Simulation summary

When the reaction In* + NbCl5(g) → [1 Nb in In's place, with 2 Cl adsorbed]* + InCl3(g) at a top In atom (originally bonded to 5 O) on bare bixbyite In2O3(111) (1.78 nm² cell) is calculated with HSE06-D3(BJ)//r2SCAN+rVV10 (remark: not checked against measurements), the calculated reaction energy of the conversion reaction is -4.22 eV.